Q: What does PBE give for KLaZr2O6 (Pmm2) (remark: without LO-TO splitting)?
A: The maximum zone-center phonon frequency (no LO-TO splitting) is 721 cm-1.

Task: estimate the SevenNet-0 (machine-learned potential) result for Hf₂Ti₃TaN₆ (Cm).
Answer: polycrystalline shear modulus in the Voigt-Reuss-Hill approximation 101.7 GPa, Hill-averaged Young's modulus 273.1 GPa, Voigt-Reuss-Hill Poisson ratio ν_VRH 0.343, aggregate compressional wave velocity V_P 6.516 km s⁻¹, transverse sound velocity v_t of the polycrystalline aggregate 3.184 km s⁻¹ and θ_D^el 485.3 K

Q: What does SevenNet-0 (machine-learned potential) give for CeRu2Si2 (I4/mmm) (-1% biaxial strain in the (001) plane)?
A: The lowest optical phonon frequency at Γ (imaginary shown as negative) is 82.52 cm-1.

Q: What does PBEsol give for ReSTe (P6̄m2) (under 8 GPa pressure)?
A: The DOS near E_F (about ±0.2 eV) is 0.777 states/eV per atom and the largest on-site spin moment is 0.000 μ_B.

Q: What does PBE give for CdHgSe₂ (P4̄m2)?
A: The polycrystalline shear modulus in the Voigt-Reuss-Hill approximation is 13.99 GPa, the Hill-averaged Young's modulus is 37.95 GPa, the total energy with respect to the Pmn21 structure is 0.69 meV atom⁻¹, the Voigt-Reuss-Hill Poisson ratio ν_VRH is 0.356, the aggregate compressional wave velocity V_P is 3.122 km s⁻¹ and the transverse sound velocity v_t of the polycrystalline aggregate is 1.475 km s⁻¹.

Q: What does r2SCAN give for NaVAs₂O₇ (C2)?
A: The magnetization M is 0.18 μB/atom.

Task: estimate the PBE+D3(BJ) result for a two-dimensional (2D) nanosheet of In₆Se₅S (remark: doubtful).
Answer: valence band maximum below the vacuum level 5.80 eV

Q: What does PET-OMAD-S (machine-learned potential) give for TaNb2CN2 (P-6m2)?
A: The polycrystalline shear modulus in the Voigt-Reuss-Hill approximation is 173.2 GPa, the Hill-averaged Young's modulus is 433.4 GPa, the C11 is 501.0 GPa, the C12 is 163.1 GPa, the C13 is 158.5 GPa and the C33 is 669.5 GPa.

Q: What does PBE+D3(BJ) give for Hf₂SSe₂Te (P3m1) (P3m1 ordering, 40% unlike pairs)?
A: The calculated E_g is 0.00 eV.

Q: What does PBEsol give for Cu₂GaAl₂ (P3m1) (under 2 GPa pressure)?
A: The V/N is 14.2 Å3/atom.

Task: estimate the r2SCAN result for beta-MgCl2 (P-3m1) (+1% biaxial strain in the (0001) plane).
Answer: harmonic mean of the directional hole effective masses 1.303 m₀

Q: What does SevenNet-l3i5 (machine-learned potential) give for Fe₃CoPdNi (Cm) (+2.4% uniaxial strain parallel to [001])?
A: The strain energy E_s is 1.542 meV atom⁻¹ and the stress along the uniaxial loading direction (positive for tension) is 1.498 GPa.

Task: estimate the PBEsol result for Al₂PSb (R3m) ((0001) biaxial strain, ε = +2%).
Answer: calculated E_g (direct) 0.280 eV

Task: estimate the HSE06 result for GeSn₃O₈ (Immm).
Answer: calculated E_g (direct) 2.821 eV

Task: estimate the HSE06@PBE result for NaLiTa2O6 (R32) (+4.5% uniaxial strain along [1-100]).
Answer: calculated E_g 4.61 eV

Q: What does GFN1-xTB (tight binding) give for VTiCN (P4/mmm)?
A: The C44 is 118.7 GPa, the Voigt-Reuss-Hill Poisson ratio ν_VRH is 0.292, the aggregate compressional wave velocity V_P is 8.114 km s⁻¹, the transverse sound velocity v_t of the polycrystalline aggregate is 4.397 km s⁻¹ and the θ_D^el is 707.7 K.

Q: What does PBE give for Ga₂Sb₃P₃As₂ (Imm2)?
A: The heat of formation is -0.02 eV per atom.

Q: What does PET-OMat-S (machine-learned potential) give for ZrTiS4 (I-4m2) (+2% biaxial strain in the (110) plane)?
A: The strain energy E_s is 3.358 meV atom⁻¹ and the mean in-plane stress (negative in compression) is 1.186 GPa.

Q: What does PET-OMat-S (machine-learned potential) give for HfB (Fm-3m) (on the lattice of HfC)?
A: The polycrystalline shear modulus in the Voigt-Reuss-Hill approximation is 136.6 GPa, the Hill-averaged Young's modulus is 350.7 GPa, the C11 is 600.9 GPa, the C12 is 104.5 GPa, the C44 is 89.53 GPa and the Voigt-Reuss-Hill Poisson ratio ν_VRH is 0.283.

Q: What does PET-OMat-S (machine-learned potential) give for LaInN₂ (P4/mmm)?
A: The lowest optical phonon frequency at Γ (imaginary shown as negative) is -207.3 cm-1.

Q: What does r2SCAN give for LiBiGe₂O₆ (P4/mmm) (under 9 GPa pressure) (remark: without LO-TO splitting)?
A: The maximum zone-center phonon frequency (no LO-TO splitting) is 952 cm-1.

Measurements on ZnTe (F-43m) find a longitudinal speed of sound of 3.8 km/s (298 K) and a Debye temperature of 222 K.
Q: What does PET-OMAD-S (machine-learned potential) give for zinc telluride (F4̄3m)?
A: The aggregate compressional wave velocity V_P is 3.743 km s⁻¹, the transverse sound velocity v_t of the polycrystalline aggregate is 2.020 km s⁻¹ and the θ_D^el is 221.0 K.

Q: What does LDA give for SnGeSeTe (Pmc21)?
A: The polycrystalline shear modulus in the Voigt-Reuss-Hill approximation is 14.61 GPa, the Hill-averaged Young's modulus is 38.37 GPa, the Voigt-Reuss-Hill Poisson ratio ν_VRH is 0.314, the aggregate compressional wave velocity V_P is 2.917 km s⁻¹ and the transverse sound velocity v_t of the polycrystalline aggregate is 1.520 km s⁻¹.

Task: estimate the HSE06 result for SrPbZrTiO₆ (Pmm2) (-3% uniaxial strain parallel to [001]).
Answer: calculated E_g 3.71 eV

Task: estimate the PET-MAD-S 1.6 (machine-learned potential) result for Ta₄VCN₄ (Cm).
Answer: polycrystalline shear modulus in the Voigt-Reuss-Hill approximation 223.7 GPa, Hill-averaged Young's modulus 531.7 GPa, Voigt-Reuss-Hill Poisson ratio ν_VRH 0.189, aggregate compressional wave velocity V_P 6.621 km s⁻¹, transverse sound velocity v_t of the polycrystalline aggregate 4.102 km s⁻¹ and θ_D^el 614.4 K

Task: estimate the PBEsol result for Cd₃Hg₃Zn₂Se₈ (Cmm2) ((001) biaxial strain, ε = +2.4%).
Answer: strain energy E_s 4.074 meV atom⁻¹ and mean in-plane stress (negative in compression) 1.038 GPa

Q: What does HSE06 give for vanadium dioxide (I4₁/amd)?
A: The largest on-site spin moment is 1.027 μ_B.

Q: What does PBE give for GaAl₃N₄ (Pm) (-2% uniaxial strain parallel to [100])?
A: The unit-cell parameter a is 4.981 Å, the b-axis length is 3.163 Å, the length of lattice vector c is 5.476 Å, the volumetric mass density is 3.979 g/cm^3, the average nearest-neighbor distance ⟨d_NN⟩ is 1.901 Å and the minimum first-shell coordination distance d_min of Al is 1.885 Å.

Task: estimate the PBE result for Nb₃Cr₂In₄ (P6₃/mcm).
Answer: unit-cell parameter a 8.450 Å and length of lattice vector c 5.624 Å

Task: estimate the PBEsol result for defect chalcopyrite ZnGa2S4 (I-4).
Answer: calculated E_g (direct) 2.361 eV

Task: estimate the r2SCAN result for TiNbO₄ (P4̄m2) (under 1.5 GPa pressure).
Answer: magnetization M 0.17 μB/atom

Task: estimate the PBEsol result for CdZn₅O₆ (Cm) (+1.6% [001] uniaxial strain, lateral dimensions fixed).
Answer: average nearest-neighbor distance ⟨d_NN⟩ 1.997 Å, minimum first-shell coordination distance d_min of O 1.956 Å and first-shell O bond distance (max.) 2.186 Å